First-principles data

At the GGA-PBEsol level, Rh<sub>4</sub>CuNiAl<sub>6</sub> (C2/m) shows an average volume per atom of 12.9 Å3/atom. According to PBEsol+DMFT, Fe5GaAl2 (I4/mmm) has a max. long-lived d moment (PM state) of 2.156 μB and a maximum instantaneous local moment of a d shell of 2.495 μB.